Calculated properties

[r2SCAN meta-GGA] MgGaAlO₄ [P4₁22, no. 91], temperature: 300 K: cubic forces at classical thermal displacements percent of harmonic = 14, four phonon percent of heat carrying phonons scattering = 2, tunnelling percent of conductivity = 3
[r²SCAN+rVV10] MgAl₂Se₄ [R-3m, no. 166], temperature: 600 K: cubic forces at classical thermal displacements percent of harmonic = 26, four phonon percent of heat carrying phonons scattering = 17, tunnelling percent of conductivity = 2
[r²SCAN+U] SrZnMn(PO₄)₂ [P-1, no. 2], temperature: 600 K: cubic forces at classical thermal displacements percent of harmonic = 19, four phonon percent of heat carrying phonons scattering = 16, tunnelling percent of conductivity = 40
[r2SCAN meta-GGA] SrZr₄N₆ [Cmcm, no. 63], temperature: 600 K: cubic forces at classical thermal displacements percent of harmonic = 18, four phonon percent of heat carrying phonons scattering = 13, tunnelling percent of conductivity = 13
[r²SCAN+rVV10] FrAuSiS₃ [C2/m, no. 12], temperature: 300 K: cubic forces at classical thermal displacements percent of harmonic = 19, four phonon percent of heat carrying phonons scattering = 16, tunnelling percent of conductivity = 9
[r2SCAN meta-GGA] tau-boride Co₂₀Al₃B₆, temperature: 300 K: cubic forces at classical thermal displacements percent of harmonic = 16, four phonon percent of heat carrying phonons scattering = 4, tunnelling percent of conductivity = 5
[r²SCAN+U] double perovskite Sr₂MnUO₆, temperature: 600 K: cubic forces at classical thermal displacements percent of harmonic = 21, four phonon percent of heat carrying phonons scattering = 14, tunnelling percent of conductivity = 32
[r2SCAN meta-GGA] Ca₂PbO₄ [Pbam, no. 55], temperature: 600 K: cubic forces at classical thermal displacements percent of harmonic = 25, four phonon percent of heat carrying phonons scattering = 12, tunnelling percent of conductivity = 13